Simulation summary

Within rev-vdW-DF2, the band of the bend of OH bonded to Si (the higher in wavenumber of 2 such; one mode per cell) at the reacting site after the step O-Ru(C5H5)* + H2O + H2O → O-Ru(OH)* + CpH + H2O (earlier: RuCp2 binds at O-H and loses Cp as CpH) on (101)-oriented alpha-cristobalite SiO2 with 4.9 Q3 Si-OH surface sites per nm² (cell area 1.6 nm²) (remark: not checked against measurements; the product may have lower forms) is found to have an IIR per cell (E ⊥ surface) of 16 km/mol.